Computed values

Crystal  Symmetry  System  Method  Remark  Surface energy [J/m²]
(NO)(PF6)  P21  (111)-oriented surface  r²SCAN+rVV10  -  0.19
cubic SnO2(312) surface  Pa-3  -  DFT (r2SCAN)  -  1.58
Na2LiCl2(01-13) surface  P-3m1  -  r²SCAN+rVV10  perhaps lowered by a distortion  0.27
Cs2AlBi2(310) surface  Pnma  -  r²SCAN+rVV10  -  0.27
Rb2O2(031) surface  Immm  -  DFT (r2SCAN)  -  0.27
MgTiB4(0001) surface  P6/mmm  -  DFT (r2SCAN)  -  1.64
MgRhIn(001) surface  I4mm  -  DFT (r2SCAN)  -  0.78
Cs4BeSb2(10-11) surface  R-3m  -  r²SCAN+rVV10  -  0.21
PdPo(11-20) surface  P63/mmc  -  DFT (r2SCAN)  -  0.61
TmMgS2(311) surface  Fd-3m  -  DFT (r2SCAN)  -  0.65
NaSr2SbO(101) surface  P4/mmm  -  r²SCAN+rVV10  may be polar  1.36
Ca2AlSbO6(110) surface  P21/c  -  DFT (r2SCAN)  may be polar  1.78